With optB88-vdW//r²SCAN+rVV10, we obtain for dicarbonyl(cyclopentadienyl)(ethyl)ruthenium adsorbed on a full inhibitor layer of (dimethylamino)trimethylsilane (bound by SiMe3(NMe2) → SiC5H14N* + ½ H2; 1.9 per nm²), less one molecule per cell, on bare Ru(0001) (1.57 nm² cell) (remark: not checked against measurements) a ΔE_ads for the molecularly adsorbed state (negative = stable) of -2.82 eV.

With r²SCAN, we obtain for an O atom (bonded to 4 Zn; 3.00 Å from the defect) at interstitial H (charge -1; as a hydroxyl; nearest metals Zn at 2.4 Å, Zn at 2.4 Å, Zn at 2.5 Å, In at 2.8 Å and In at 2.9 Å) in amorphous 3:1:2 indium-gallium-zinc oxide (remark: not checked against measurements; a learned potential made the glass; metals trap two of the electrons, and in HSE06 such forms are almost never as stable as charge +1; without the cell's charged background, about 0.2 eV higher per unit of positive charge; with the core hole its sign may differ) an O 1s XPS binding energy shift (initial-state approximation) referenced to the mean of all O sites in the defect-free film of 0.06 eV and an initial-state ΔBE(O 1s) vs. the same atom without the defect of 0.10 eV.